OH-terminated anatase TiO₂(001) (4.7 terminal OH nm⁻²), surface Ti atom (bonded to 5 O, and to O of the adsorbate; 1.5 Å below the adsorbate-free surface's top heavy atom) beside the adsorbed product of the step O-TiCl3* + H2O → O-TiCl2(OH)* + HCl (earlier: TiCl4 binds at O-H and loses Cl as HCl), 0.78 nm⁻² coverage | PBEsol ΔSCF on r2SCAN+rVV10 geometries (remark: its lab check passed, but had no case like this; the real surface's full reconstruction is left out; the product may have lower forms; less sure for a transition metal in a compound) | binding energy offset of the titanium 2p3/2 photoemission peak from the substrate's own peak: 0.11 eV